{"formula": "hydroxylated h-La₂O₃(0001) with 10.0 OH nm⁻²", "case": "C atom (in C6H17HfN2O; bonded to 3 H and C; one of 2 alike) of the adsorbed product of the step O-Hf(NEtMe)3* + H2O → O-Hf(NEtMe)2(OH)* + HNEtMe (earlier: Hf(NEtMe)4 binds at O-H and loses NEtMe as HNEtMe), adsorbate coverage of 0.83 per nm²", "xc": "HSE06 ΔSCF on r2SCAN+rVV10 geometries", "remark": "not checked against measurements; one of several forms of this termination; the surface is metastable, as it has a lower form; the product may have lower forms; a little less sure, as it converged slowly", "C 1s core-level shift vs. C bound to 3 H and another C in gas-phase TEMAH [eV]": -1.37}